First-principles data

Mo(110): cyclo[CH(O)CH2CH2CHCHCH]* → cyclo[CH(O)CH2CHCHCHCH]* + H* by r²SCAN+rVV10//rev-vdW-DF2 (remark: not checked against measurements) → ΔE of reaction with adsorbates at infinite separation -0.68 eV
otherwise H-covered Si(110), reaction SiH3* → SiH* + H2(g) (elimination from an adsorbed fragment; the group's H leaves with one of its own H atoms) at two bonded surface atoms (Ge-SiH3 and Ge-H), 1.25 nm² cell by ωB97M-V//r²SCAN+rVV10 (remark: not checked against measurements) → reaction energy to the separated products 2.17 eV, reaction energy with products still adsorbed 2.05 eV, energy required to desorb the gaseous product 0.12 eV
COH(a) → CO(a) + H(a) step on the C49-TiSi2(021) slab terminated by Si (bulk cell with a < c < b) by RPBE//rev-vdW-DF2 (remark: not checked against measurements) → ΔE of reaction with adsorbates at infinite separation -0.72 eV
Si(111), with one H on each top Si atom, etch step (*Si)2SiCl2 → the surface without it + SiCl2(g) (SiCl2 leaving; once the site has reacted with 1 HCl), 1.15 nm² cell by RPBE//r²SCAN+rVV10 (remark: r2SCAN+rVV10 missed its lab check on desorption) → reaction energy to the separated products 1.73 eV, E_des(product) -0.10 eV
clean Ga-adatom GaN(000-1)-(2×2) surface, reaction H2O(g) → OH* + H* (dissociative adsorption; OH goes to the Ga adatom and H to the N rest atom) at an adatom and the nearest rest atom (bare Ga and bare N), lateral cell area of 1.05 nm² by rev-vdW-DF2//r²SCAN+rVV10 (remark: not checked against measurements) → product energy referenced to the separated reactants -2.84 eV
reaction Mo(Cp)* → Mo* + (Cp)* on Mo/N-terminated β-Mo2N(001) by optB88-vdW//rev-vdW-DF2 (remark: this method puts whole depositions too far uphill) → ΔE of reaction with adsorbates at infinite separation 0.88 eV
amorphous Si2N2O, reaction Si-N + H2O → Si-OH + H-N of one molecule with one Si-N bond, at one 1.79 Å bond picked for a low transition state, with the attacked Si bonded to 4 N, and the leaving N to 3 Si at angles of 93° and 156° to the bond by rev-vdW-DF2 on r²SCAN+rVV10 geometries (remark: the same calculation in r2SCAN+rVV10 missed its lab check on reaction energies; a learned potential made the glass) → reaction energy relative to the gas-phase molecule and the pristine glass (negative = exothermic) -0.90 eV
the reaction cod* → cyclo[CCH2CH2CHCHCH2CH2CH]* + H* on Al-terminated θ-CuAl2(001), cod: 1,5-cyclooctadiene by optB88-vdW//rev-vdW-DF2 (remark: not checked against measurements) → ΔE of reaction with adsorbates at infinite separation 0.10 eV
amorphous ZrO2, reaction Zr-O + HCl → Zr-Cl + H-O of one molecule with one Zr-O bond, at one 2.05 Å bond picked as typical, with the attacked Zr bonded to 7 O, and the leaving O to 3 Zr at angles of 98° and 140° to the bond by r²SCAN on r²SCAN+rVV10 geometries (remark: the same calculation in r2SCAN+rVV10 missed its lab check on reaction energies; a learned potential made the glass; other bonds change too; the search is unsure in glasses with a metal; the molecule falls apart with no barrier; the attacked bond doesn't fully break; includes a lasting rearrangement of the glass) → reaction energy relative to the gas-phase molecule and the pristine glass (negative = exothermic) 1.63 eV
decomposition of adsorbed Ir(cyclo[C(CH2)CHCHCHCH])(1,5-cyclooctadiene) to adsorbed Ir(1,5-cyclooctadiene) and adsorbed cyclo[C(CH2)CHCHCHCH] on the (211) surface of iridium, cod: 1,5-cyclooctadiene by optB88-vdW//rev-vdW-DF2 (remark: this method puts whole depositions too far uphill) → ΔE of reaction with adsorbates at infinite separation -1.15 eV
reaction TiCpCl2* → TiCpCl* + Cl* on Al-terminated Al3Ti(110) by rev-vdW-DF2 (remark: this method puts whole depositions too far uphill) → ΔE of reaction with adsorbates at infinite separation 0.21 eV
α-cristobalite SiO2(101) surface with 4.9 single silanols/nm², etch step (*O)2ZrF2 + HF(g) + H2O(g) → (*O)ZrF3···*OH + H2O(g) (HF adding across the Zr-O back bond, with H2O as the proton's relay; once the site has reacted with 1 HF; Zr in place of the reacting Si atom; the site also has a dative bond to *OH), 1.63 nm² slab model by RPBE//r²SCAN+rVV10 (remark: not checked against measurements) → overall reaction energy (isolated reactants to isolated products) -0.34 eV, net energy change from separated reactants to separated products at the best site located -0.47 eV
SiH2CH3(a) → CH3(a) + SiH2(a) on the nickel (111) surface by RPBE//rev-vdW-DF2 (remark: not checked against measurements) → ΔE of reaction with adsorbates at infinite separation 0.75 eV
porous OSG low-k dielectric (SiCOH) with Si:CH3 = 3:2 (represented by Si27C18O45H54), reaction Si-O + HF → Si-F + H-O of one molecule with one Si-O bond, for a single site chosen for its low-energy product, bond length 1.63 Å, the Si under attack bound to 3 O and 1 C and the departing O to 2 Si at 138° to that bond by PBE0-D3(BJ) on r²SCAN+rVV10 geometries (remark: the same calculation in r2SCAN+rVV10 missed its lab check on reaction energies; the glass is a bond-switching model) → reaction energy relative to the gas-phase molecule and the pristine glass (negative = exothermic) -0.64 eV
surface reaction Si3H8_ads + Cl_ads → SiH3SiH2SiH2_ads + HCl_ads on Si-terminated TaSi2(10-12) by optB88-vdW//rev-vdW-DF2 (remark: not checked against measurements) → ΔE of reaction with adsorbates at infinite separation 0.57 eV
the reaction Ta(CH3)2* + H* → Ta(CH3)* + CH4* on Al-terminated Al3Ta(110) by rev-vdW-DF2 (remark: this method puts whole depositions too far uphill) → ΔE of reaction with adsorbates at infinite separation 0.00 eV
the reaction Ta(N(CH3)2)2* → Ta(N(CH3)2)* + N(CH3)2* on N-terminated ε-TaN(10-11) by rev-vdW-DF2 (remark: this method puts whole depositions too far uphill) → ΔE of reaction with adsorbates at infinite separation 0.16 eV
the reaction CH3CNC(CH3)NC(CH2)CH2* → CH2C(CH2)NC(CH3)NCCH2* + H* on Ni-terminated δ-Ni2Si(100) (axes b < a < c) by optB88-vdW//rev-vdW-DF2 (remark: not checked against measurements) → ΔE of reaction with adsorbates at infinite separation 0.15 eV
a-Al2O3 with an OH site density of 7.2 sites/nm², reaction InCp → In* + C5H5* (InCp = (cyclopentadienyl)indium), slab cell with a surface area of 1.11 nm² by rev-vdW-DF2//r²SCAN+rVV10 (remark: not checked against measurements; one patch of a glass that a learned potential made; other bonds change too; the slab has a lower form) → reaction energy with the products still adsorbed, referenced to the separated reactants 0.11 eV
the reaction CH3C(CH)CH3* → CH3C(CH)CH2* + H* on Si-terminated hexagonal MoSi2(10-11) by RPBE//rev-vdW-DF2 (remark: not checked against measurements) → ΔE of reaction with adsorbates at infinite separation -0.18 eV
NiAl(110) bearing 1.1 Cl per nm² on the terrace, etch step *NiCl + *Cl → NiCl2(g) (the Ni is an adatom, and takes Cl from the terrace), A = 0.92 nm² per surface cell by RPBE//r²SCAN+rVV10 (remark: not checked against measurements; the open-shell product is less sure) → reaction energy to the separated products 1.63 eV, E_des of the product from its lowest-energy adsorbed state found 1.96 eV
*CH2CO → *CH2C + *O over Co(0001) by optB88-vdW//rev-vdW-DF2 (remark: not checked against measurements) → ΔE of reaction with adsorbates at infinite separation -0.78 eV
TiN(100) (clean surface), reaction Mo(NtBu)2(NMe2)2 → Mo(NtBu)2(NMe2)* + NMe2* (Mo(NtBu)2(NMe2)2 = bis(tert-butylimido)bis(dimethylamido)molybdenum) at a full inhibitor layer of pyridine (bound by pyridine → C5H4N* + ½ H2; 4.5 per nm²), less one molecule per cell,, slab cell with a surface area of 1.78 nm² by optB88-vdW//r²SCAN+rVV10 (remark: not checked against measurements; a product has no bond to the surface, and might desorb) → reaction energy with the products still adsorbed, referenced to the separated reactants 0.23 eV
H* + SiF* → Si* + HF* on Ru(0001) by optB88-vdW//rev-vdW-DF2 (remark: not checked against measurements) → ΔE of reaction with adsorbates at infinite separation 2.02 eV
surface dissociation step AlH(CH3)F* + * → AlH(CH3)* + F* on Al/Ir-terminated IrAl(110) by rev-vdW-DF2 (remark: this method puts whole depositions too far uphill; a bond is so stretched that an adsorbate may be little more than its pieces) → ΔE of reaction with adsorbates at infinite separation 0.98 eV
a-TiO2 with an OH site density of 4.1 sites/nm², reaction [C2H3O2]* + Ru(tmm)(CO)3 → [C2H3O2]Ru(tmm)(CO)2* + CO (Ru(tmm)(CO)3 = tricarbonyl(trimethylenemethane)ruthenium) at a full inhibitor layer of acetic acid (bound by AcOH + OH* → C2H3O2* + H2O; 4.1 per nm²), slab cell with a surface area of 1.46 nm² by r²SCAN+rVV10 (remark: not checked against measurements; one patch of a glass that a learned potential made) → reaction energy with the products still adsorbed, referenced to the separated reactants 0.76 eV, overall reaction energy, separated reactants to separated products 1.03 eV
reaction Co(Me-amd)* + H* → Co* + HMe-amd* on Si-terminated CoSi2(111), HMe-amd: N,N'-dimethylacetamidine, Me-amd: N,N'-dimethylacetamidinate by optB88-vdW//rev-vdW-DF2 (remark: this method puts whole depositions too far uphill) → ΔE of reaction with adsorbates at infinite separation 0.69 eV
reaction SiF* → F* + Si* on Ni/Si-terminated NiSi(010) (axes b < a < c) by RPBE//rev-vdW-DF2 (remark: not checked against measurements) → ΔE of reaction with adsorbates at infinite separation 0.11 eV
dissociation of adsorbed SiH3SiH2SiH2 to adsorbed SiH3SiH2 and SiH2 on Sc/Si-terminated ScSi(010) (c < a < b setting) by rev-vdW-DF2 (remark: not checked against measurements; the program warned about an electronic state) → ΔE of reaction with adsorbates at infinite separation -0.50 eV
dissociation of SiH3OC(CF3)(CHC(CF3)(O))* into hfac* and SiH3* on the Cu(111) surface, hfac: hexafluoroacetylacetonate by rev-vdW-DF2 (remark: not checked against measurements) → ΔE of reaction with adsorbates at infinite separation 0.11 eV
reaction Al(CH3CH(CH2)CH3)2(Cp)* → Al(CH3CH(CH2)CH3)2* + (Cp)* on Al-terminated γ-TiAl(110) by optB88-vdW//rev-vdW-DF2 (remark: this method puts whole depositions too far uphill) → ΔE of reaction with adsorbates at infinite separation -0.67 eV
native oxide of Co metal (wurtzite CoO(0001) model, 5.7 bridging OH groups per nm²), reaction Ru(EtCp)2 → C14H17Ru* + H* (by C-H scission, and then H2O leaves to the gas, taking the surface's OH with it; Ru(EtCp)2 = bis(ethylcyclopentadienyl)ruthenium), slab cell with a surface area of 1.40 nm² by r²SCAN+rVV10 (remark: not checked against measurements; other bonds change too) → reaction energy with the products still adsorbed, referenced to the separated reactants -0.74 eV, overall reaction energy, separated reactants to separated products 0.65 eV, energy of desorption of the volatile product 1.40 eV